compound  symmetry  functional  remark  heat of formation [eV/atom]  observed
tetragonal Lu2S  P4/nmm, #129  DFT-PBEsol  -  -1.30  -
monoclinic ZnGa2S2Te2  C2, #5  PET-OMAD-S+D3(BJ) (machine-learned potential)  -  -0.52  -
orthorhombic GaAlAs2  Pmc21, #26  hybrid DFT (HSE06)  doubtful: it includes the strain energy of another functional's geometry  -0.54  -
cubic Ba2SnNbO6  Fm-3m, #225  MACE-MPA-0 (machine-learned potential)  -  -2.60  -
rhombohedral C9Si  R3m, #160  PET-OMat-S (machine-learned potential)  -  0.28  -
hexagonal BaCaBO3F  P-6, #174  MS1  -  -3.16  -
rhombohedral CaSrF2  R-3m, #166  DFT (r2SCAN)  -  -2.99  -
tetragonal Au2PdIn  I-4m2, #119  SevenNet-0 (machine-learned potential)  -  -0.29  -
Ca3LaFe4C4  I4mm  DFT (r2SCAN)  -  -0.03  -
trigonal Ge4S2Se5Te  P3m1, #156  PET-OMAD-S (machine-learned potential)  doubtful: it includes the strain energy of another functional's geometry  -0.16  -
trigonal Cu3In3SeS5  P31m, #157  PET-OMat-S (machine-learned potential)  -  -0.42  -
tetragonal Ir2ZnGe  P4/mmm, #123  rev-vdW-DF2  -  -0.15  -
tetragonal germanium dioxide  I-4m2, #119  DFT (r2SCAN)  -  -1.73  GeO2 (amorphous): formation enthalpy -129.08 kcal/mol
Sc2O  P63mc  WC  doubtful: it includes the strain energy of another functional's geometry  -2.11  -
HfTi2GeO8  Imm2  MACE-MPA-0 (machine-learned potential)  -  -2.93  -
tetragonal AgIn2  P4/mmm, #123  DFT-PBEsol  -  -0.03  -
orthorhombic Mg2PdO4  Cmmm, #65  SCAN+rVV10  -  -2.10  -
trigonal PdCo2InSb  P3m1, #156  MACE-MPA-0 (machine-learned potential)  -  -0.09  -
trigonal InAl3N3Sb  P3m1, #156  hybrid DFT (HSE06)  -  -0.48  -
Sr2HfAlO6  Fm-3m  DFT (LDA)  -  -3.39  -
orthorhombic calcium trisulfide  Aea2, #41  DFT (LDA)  -  -1.19  -
SrSnF6  P312  SevenNet-l3i5 (machine-learned potential)  -  -3.11  -
orthorhombic barium metaniobate  Pbam, #55  DFT (r2SCAN)  -  -3.12  -
Ta2Ge3  I4/mmm  hybrid DFT (HSE06)  -  -0.10  -